Simulation summary

According to r²SCAN+D3(BJ), C₅H₄N₂O₃S₂ (P-1, No. 2) (remark: doubtful) has a hole effective mass m_h* harmonically averaged over directions of 1.849 m_e.
According to MVS, orthopyroxene magnesium metagermanate (biaxial ε_∥ = -2.25%, (001) plane) (remark: doubtful) has a hole effective mass m_h* harmonically averaged over directions of 6.005 m_e.
According to DFT-r2SCAN, ordered YSc₀.₅In₀.₅N₂ (Fmmm, No. 69) (remark: doubtful) has a hole effective mass m_h* harmonically averaged over directions of 0.445 m_e.
At the DFT (LDA) level, CH₃N₃O₂S (P-1, No. 2) (remark: doubtful) shows a hole effective mass m_h* harmonically averaged over directions of 4.340 m_e.
According to DFT-PBEsol, GaAl₅P₅N (P3m1, No. 156) has a hole effective mass m_h* harmonically averaged over directions of 0.335 m_e.
According to DFT-PBEsol, hexagonal La2O3 (P-3m1) (+3.6% shear strain between [0001] and [1-100]) (remark: doubtful) has a hole effective mass m_h* harmonically averaged over directions of 1.506 m_e.
According to DFT-r2SCAN, In4BP5 (I-4m2) has a hole effective mass m_h* harmonically averaged over directions of 0.177 m_e, an arithmetic mean of the Voigt and Reuss shear moduli of 34.95 GPa, a polycrystalline Young's modulus (Hill) of 91.09 GPa, a c11 of 129.8 GPa and a c12 of 35.19 GPa.
At the DFT-r2SCAN level, KCO₂H (Cmcm, No. 63) (biaxial ε_∥ = -2%, (100) plane) (remark: doubtful) shows a hole effective mass m_h* harmonically averaged over directions of 3.055 m_e.
According to DFT-HSE06, rhombohedral KNbO3 (R3m) (remark: doubtful) has a hole effective mass m_h* harmonically averaged over directions of 1.635 m_e.
At the DFT-r2SCAN level, CaSiOSe₂ (P2₁2₁2₁, No. 19) (remark: doubtful) shows a hole effective mass m_h* harmonically averaged over directions of 1.259 m_e.
According to mBEEF, KAuCdS₂ (P2/c, No. 13) has a hole effective mass m_h* harmonically averaged over directions of 1.025 m_e.
According to DFT-r2SCAN, X2 phase yttrium monosilicate (biaxial ε_∥ = +1%, (010) plane) (remark: doubtful) has a hole effective mass m_h* harmonically averaged over directions of 2.038 m_e.
According to vdW-DF2, C2H4N2S2 (P21/c) (at 2 GPa) (remark: doubtful) has a hole effective mass m_h* harmonically averaged over directions of 2.426 m_e.
At the r²SCAN-L level, Cu₂SO₃ (P2₁/c, No. 14) (remark: doubtful) shows a hole effective mass m_h* harmonically averaged over directions of 4.297 m_e.
At the DFT-PBEsol level, ordered Cs₀.₅K₀.₅InF₃ (R3, No. 146) (biaxial ε_∥ = +2.4%, (10-10) plane) (remark: doubtful) shows a hole effective mass m_h* harmonically averaged over directions of 1.589 m_e.
According to r²SCAN+D3(BJ), GaSnO3 (P-31m) (on the lattice of AlSnO3) has a hole effective mass m_h* harmonically averaged over directions of 0.818 m_e.
At the DFT-r2SCAN level, Hf3S5Se (Cm) shows a hole effective mass m_h* harmonically averaged over directions of 0.350 m_e.
According to DFT-PBEsol, TlAgCdS₂ (P2/c, No. 13) has a hole effective mass m_h* harmonically averaged over directions of 0.844 m_e, an arithmetic mean of the Voigt and Reuss shear moduli of 8.14 GPa, a polycrystalline Young's modulus (Hill) of 22.31 GPa, a VRH Poisson's ratio of 0.371 and a v_L (polycrystal) of 2.461 km/s.
At the DFT-HSE06 level, CsCl-type strontia (at 10 GPa) (remark: doubtful) shows a hole effective mass m_h* harmonically averaged over directions of 0.694 m_e.
According to mBJ, titanite-type CaGe2O5 (C2/c) has a hole effective mass m_h* harmonically averaged over directions of 3.266 m_e.
At the DFT-r2SCAN level, LiAgNaTaTe4 (P222) (on the lattice of LiAgCuTaTe4) shows a hole effective mass m_h* harmonically averaged over directions of 0.688 m_e.
According to DFT-HSE06, a free-standing 2D crystal of Ge₂Bi₂Se₅ (remark: doubtful) has a hole effective mass m_h* harmonically averaged over directions of 1.031 m_e.
At the DFT-PBEsol level, KAgPbSe2 (P2/c) shows a hole effective mass m_h* harmonically averaged over directions of 0.764 m_e.
At the DFT-r2SCAN level, K₂SnI₆ (P4/mnc, No. 128) shows a hole effective mass m_h* harmonically averaged over directions of 1.003 m_e and an E − E(Fm-3m) of -22.80 meV atom⁻¹.